DFT results

Compound; Space group; System; Functional; Remark; top zone-centre optical mode [cm^-1]
NbPd4; I4/m, tetragonal; -1.5% biaxial strain parallel to (001), zero out-of-plane strain; DFT-r2SCAN; without LO-TO splitting; 212
Al2PBi; Pmc21, orthorhombic; -; PET-OMAD-S (machine-learned potential); without LO-TO splitting; 415
nickel monoboride; P63/mmc, hexagonal; -; DFT-PBEsol; without LO-TO splitting; 1000
FePt2; Immm, orthorhombic; -; DFT-PBEsol; without LO-TO splitting; 220
CdIn2SiO6; R-3, rhombohedral; -; DFT-r2SCAN; without LO-TO splitting; 737
SnZrCl6; R-3, rhombohedral; -; DFT-r2SCAN; without LO-TO splitting; 324
V5Ni; P2/m, monoclinic; biaxial ε∥ = +1.5%, (001) plane; PET-OMat-S (machine-learned potential); without LO-TO splitting; 283
krypton; Pm-3n, cubic; -; optPBE-vdW; without LO-TO splitting; 84